First-principles data

Q: What does HSE06+D3(BJ) give for CuAgAl2C2O2Cl8 (space group P1)?
A: The calculated direct band gap is 5.469 eV.

Task: estimate the r2SCAN result for hexagonal YTlSe2 (space group P6_3/mmc, No. 194) (-2% biaxial strain parallel to (0001)).
Answer: calculated direct band gap 2.674 eV